Computed values

ilmenite NaBiO₃; the study of doping limits (r2SCAN, against HSE06's band edges); p-type pinning energy relative to the VBM: 2.02 eV; n-type Fermi-level pinning position below the conduction band edge: -1.50 eV
Ba₃Zn₂Sc₂As₂O₅ (I4/mmm, #139); the study of doping limits (r2SCAN, against HSE06's band edges); p-type pinning energy relative to the VBM: -0.68 eV; n-type Fermi-level pinning position below the conduction band edge: -0.02 eV
Na₂LiGe₃Se₂S₄ (P-1, #2); the study of doping limits (r2SCAN, against HSE06's band edges); p-type pinning energy relative to the VBM: 0.83 eV
Ga3Te2S (Cmcm); the study of doping limits (r2SCAN+rVV10, against HSE06's band edges); p-type pinning energy relative to the VBM: -0.67 eV; n-type Fermi-level pinning position below the conduction band edge: -0.21 eV
Ca2PbSnSe4 (Imm2); the study of doping limits (r2SCAN+rVV10, against HSE06's band edges); p-type pinning energy relative to the VBM: -0.89 eV; n-type Fermi-level pinning position below the conduction band edge: 0.50 eV
In3SbAs2 (Cmc21); the study of doping limits (r2SCAN+rVV10, against HSE06's band edges); p-type pinning energy relative to the VBM: -0.74 eV; n-type Fermi-level pinning position below the conduction band edge: -0.96 eV
ordered Sn₀.₁Ge₀.₉ (I-4m2, #119); the study of doping limits (r2SCAN+rVV10, against HSE06's band edges); p-type pinning energy relative to the VBM: -1.45 eV; n-type Fermi-level pinning position below the conduction band edge: -0.45 eV
Ba₃SnSi₃Se (Cc, #9); the study of doping limits (r2SCAN+rVV10, against HSE06's band edges); p-type pinning energy relative to the VBM: -0.07 eV; n-type Fermi-level pinning position below the conduction band edge: -0.50 eV
MgCd2ZnS4 (I-4); the study of doping limits (r2SCAN+rVV10, against HSE06's band edges); p-type pinning energy relative to the VBM: 0.10 eV; n-type Fermi-level pinning position below the conduction band edge: -0.30 eV
Li2BeNb2O5 (R3m); the study of doping limits (r2SCAN, against HSE06's band edges); p-type pinning energy relative to the VBM: -0.84 eV; n-type Fermi-level pinning position below the conduction band edge: 1.25 eV
YCuP₂S₆ (P2₁, #4); the study of doping limits (r2SCAN, against HSE06's band edges); p-type pinning energy relative to the VBM: 0.93 eV; n-type Fermi-level pinning position below the conduction band edge: 1.84 eV
YCuOS (P4/nmm, #129); the study of doping limits (r2SCAN, against HSE06's band edges); p-type pinning energy relative to the VBM: -0.19 eV; n-type Fermi-level pinning position below the conduction band edge: 1.78 eV